DFT results

crystal & symmetry & case & functional & remark & calculated electronic band gap [eV] & experiment \\
\hline
Zn2PbO4 & Cmmm & on the lattice of Zn2SnO4 & PBEsol & doubtful: the gap is so narrow that the bands may be crossed or inverted & 0.07 & - \\
Al2 S2 Se1 & I4$_{1}$md & - & r²SCAN & - & 3.36 & - \\
ilmenite-type ZnSiO3 & R-3 & at 10 GPa & HSE06 & - & 6.47 & - \\
Al3 As1 Ga1 Sb3 & R3m & - & GW (G0W0 from r2SCAN) & - & 1.09 & - \\
AlAsGeSe & P3m1 & - & PBEsol & - & 0.85 & - \\
Cs1 O4 Rb2 Re1 & I$\bar{4}$ & - & HSE06 & - & 3.28 & - \\
Hf4Au4InGa3 & P-43m & at 2 GPa & optB88-vdW & - & 0.56 & - \\
Mn3 Nb2 Ti1 & P4/mmm & uniaxially strained by -1% along [100] & r2SCAN-L & - & 0.00 & - \\
Hf3 Pt1 Se6 Te2 & P2/m & - & HSE06+D3(BJ) & - & 0.00 & - \\
delafossite CuInO$_{2}$ & R$\bar{3}$m & uniaxially strained by +0.75% along [11$\bar{2}$0] & HISS & - & 2.66 & - \\
Hf2 Se3 Ta1 Te3 & P3m1 & -1.5% isotropic strain within the (0001) plane & TM & - & 0.00 & - \\
NiAs-type SnCu & - & - & MS-B86bl & - & 0.00 & - \\
Ca3 Cu2 P4 Zn2 & P$\bar{3}$m1 & - & MN15 & - & 2.15 & - \\
TiNb2Ni3 & P4/mmm & - & r2SCAN+rVV10 & - & 0.00 & - \\
F2 Sr2 Te2 Zn1 & P$\bar{4}$m2 & +1.2% isotropic strain within the (100) plane & DD-RSH-CAM & - & 3.08 & - \\
Hg1 Na2 S3 Se1 Si1 & Cm & constrained to the Ag$_{2}$HgSiS$_{3}$Se lattice & HSE06 & - & 2.19 & - \\
Ir3 Pd1 & R$\bar{3}$m & - & HSE06 & - & 0.00 & - \\
C6 V5 Zr1 & P4/mmm & - & LDA & - & 0.00 & - \\
Sc1 Si4 Ti1 Zr4 & P4/m & - & HISS+SOC & - & 0.00 & - \\
WZ AlAs & - & uniaxially strained by -2.4% along [0001] & HSE06 & - & 2.26 & unstrained AlAs (zincblende, F-43m): band gap = 2.15 eV (300 K, indirect) \\
Al4 Ga1 P5 & I$\bar{4}$ & +1.6% isotropic strain within the (001) plane & DD-RSH-CAM & - & 2.19 & - \\
CdZn5Te6 & P-4m2 & - & TASK & - & 2.40 & - \\
Ga2 N4 Si1 Zn1 & I$\bar{4}$2m & - & r2SCAN-L & - & 2.63 & - \\
Al1 N2 Sc1 & Amm2 & - & r²SCAN & - & 0.99 & - \\
Cu5 Mg1 & P6/mmm & - & HISS+SOC & - & 0.00 & - \\
La6 S1 Sb2 Se3 & C2 & - & HSE06 & - & 0.00 & - \\
Ni1 Ru2 W1 & I4/mmm & constrained to the WCo$_{2}$Ni lattice & HISS & - & 0.00 & - \\
Zr2CN & I41/amd & on the lattice of Ti2CN & HISS & - & 0.00 & - \\
Au1 Co1 Cu1 & P3m1 & +3% isotropic strain within the (11$\bar{2}$0) plane & HSE06 & - & 0.00 & - \\
In4 P1 Sb3 & Cm & uniaxially strained by +1% along [001] & HISS & - & 0.34 & - \\
GaAlB2P4 & Pm & -0.8% biaxial strain in the (100) plane & HSE06 & - & 1.07 & - \\
B2 Rh3 Sc1 & P6/mmm & strained +3% in shear between [0001] and [1$\bar{1}$00] & r2SCAN+SOC & - & 0.00 & - \\